compound; space group; case; method; remark; emission FWHM at 0 K for hole capture in charge state -2 [eV]
monoclinic hafnium(IV) oxide; P2_1/c; Co_i, total magnetization (μB): 0 for q = -1, 1 for q = -2; DD-r²SCAN; "one charge is never the lowest (negative U); one vibration describes it poorly; the host also self-traps holes; such values missed their lab check"; 0.43